Computed values

crystal, symmetry, case, functional, remark, surface formation energy [J m-2]
ZrVIr, Amm2, (010) surface, DFT-r2SCAN, -, 2.60
GaAg3Sc4(101) slab, "P4/mmm, No. 123", -, DFT-r2SCAN, -, 1.37
Sn7Nb12O44, P-1, (1-10) surface, DFT-r2SCAN, may be polar, 1.13
V2O4(SeO3), P212121, (110) surface, DFT-r2SCAN, perhaps lowered by a distortion, 0.14